{"formula": "niobium nickel germanide NbNiGe", "sg": "No. 62", "case": "r2SCAN structure, axes b < a < c", "xc": "LAK", "G/A (ballistic) across (111) [×10¹⁵ S/m²]": 0.356}